According to r2SCAN, tetragonal Gd5Ni3 (I4/mcm) has a formation energy from the elements of -0.2 eV/atom. At the r2SCAN level, Co (Fm-3m) (no spin) shows a formation energy from the elements of 0.5 eV/atom. In the lab, Co (β, fcc, Fm-3m) shows a formation enthalpy of 0.11 kcal/mol, or 0.00477 eV/atom (298 K, relative to hexagonal α-Co). According to PBE, rock-salt LaS (Fm-3m) has a formation energy from the elements of -2.2 eV/atom. Experimentally, LaS (Fm-3m) has a formation enthalpy of -109 kcal/mol (298 K). According to r2SCAN, SrSnN2 (I-42d) has a formation energy from the elements of -0.5 eV/atom. According to r2SCAN, orthorhombic CoGeAs (Pmn21) has a formation energy from the elements of -0.1 eV/atom. According to r2SCAN, monoclinic LaPt6B2 (C2/m) has a formation energy from the elements of -0.7 eV/atom. At the PBE level, hexagonal KZnSb (P63/mmc) shows a formation energy from the elements of -0.4 eV/atom. At the r2SCAN+rVV10 level, orthorhombic SrTh3Ni4 (Pmmn) shows a formation energy from the elements of -0.3 eV/atom. At the r2SCAN+rVV10 level, orthorhombic GdSeI (Pmmn) shows a formation energy from the elements of -1.9 eV/atom. At the r2SCAN level, B2 thorium monoselenide shows a formation energy from the elements of -1.6 eV/atom. At the r2SCAN+rVV10 level, TlGa4As3S2 (P-4m2) shows a formation energy from the elements of -0.5 eV/atom. At the r2SCAN level, δ-lanthanum metaborate shows a formation energy from the elements of -3.0 eV/atom.